Within rev-vdW-DF2, a rhodium film strained to the in-plane lattice constant of bare cubic TaN(100) (remark: the same calculation in r2SCAN+rVV10 missed its lab check on wetting; depends on the slab's thickness, as the crystal is unstable; includes a change of the substrate itself; a soft, vacancy-free slab, unlike the real crystal; the slab's layers can slide, which moves energies by 0.2 eV) is found to have an energy per atom to add monolayer 1 from the unstrained bulk metal (negative if it wets) of 0.33 eV, a change in surface energy from the first monolayer, against the bulk metal of 0.55 J/m² and a binding energy per atom of the first monolayer against free atoms (positive if bound) of 5.78 eV. Within r2SCAN+rVV10, Ge-alloyed polar Pca2₁ ZrO$_2$ with Ge on 6.25% of cation sites (film orientation (111), biaxial strain +2%, one Zr$_{30}$Ge$_2$O$_{64}$ SQS, switching path: uniform, via Pbcm, oxygen through the cation planes) (remark: the polar phase is strongly distorted) is found to have a volume per cation site (at the transition state) of 33.93 Å³ and a calculated band gap (at the transition state) of 4.0 eV.